Simulation summary

Q: What does HSE06 give for In3AsP2 (space group Cc)?
A: The computed electronic band gap is 1.0 eV.

Q: What does HSE06 give for AgInTeSe (space group Cc)?
A: The computed electronic band gap is 0.9 eV.

Q: What does r2SCAN give for TiMo6Ru (space group P4/mmm)?
A: The computed electronic band gap is 0.0 eV.

Task: estimate the HSE06+D3 result for Sr2SCl2 (space group R-3m).
Answer: computed electronic band gap 4.9 eV